Simulation summary

Within r²SCAN+rVV10, Li2CdSiSe4 in I-42m is found to have a computed least direct gap of 2.46 eV. monoclinic Fe2Ge3O8 in C2/m, No. 12 (face: (1 0 0), u: Fe 0.5) was studied in r²SCAN+U with 0.5 eV on Fe, where its overpotential of oxygen evolution equals 0.75 V, its free energy of the step from OH to O equals 1.98 eV and its free energy of adsorbed OH equals -0.20 eV. tetragonal GaPt6Ti in P4/mmm, No. 123 was studied in r2SCAN, where its density equals 17.84 g/cm³, its energy above competing phases equals -5 meV/atom, its cohesive energy equals 5.93 eV/atom and its states at Fermi level equals 0.50 per eV per atom. Within HSE06, rhombohedral AgGdSe2 in R-3m, No. 166 is found to have a computed band gap of 2.47 eV. SmAuSb2 in P4/nmm was studied in r²SCAN+rVV10, where its formation energy equals -0.79 eV per atom. Within r2SCAN, a (211)-oriented surface of cubic CrMo24W7 in Fm-3m, No. 225 (nonmagnetic calculation) is found to have a surface energy of 3.27 J/m². Within r2SCAN, a H_i center in monoclinic Ga5Ag13 in Pm, No. 6 is found to have a binding energy of one added H atom of -0.73 eV, a volume that one added H atom takes up of 3.3 Å³ and a change of the cell's net moment with one H atom added of 0.00 μB. The (10-12) surface of Zr5Sn3Se in P63/mcm was studied in r2SCAN, where its work function equals 3.58 eV. A Ni_Cu center in rhombohedral VCu3Te3Se in R3m, No. 160 was studied in r²SCAN, against HSE06's band edges, where its defect's deepest level, from the nearer band edge equals 0.51 eV, its defect's acceptor level, above the valence-band top equals 0.51 eV, its defect's classical barrier to capture equals 1.10 eV and its peak energy of the acceptor's emission equals 0.52 eV. Within r²SCAN+rVV10, orthorhombic Cd2HgSeS2 in Cmc21, No. 36 is found to have a volume of 26.3 Å³ per atom. cubic Ir32N in P-43m, No. 215 (nonmagnetic calculation) was studied in r2SCAN, where its formation energy equals 0.08 eV per atom. double perovskite MoCaBa2O6 was studied in r2SCAN, where its density equals 5.70 g/cm³, its energy above competing phases equals -46 meV/atom and its cohesive energy equals 5.83 eV/atom.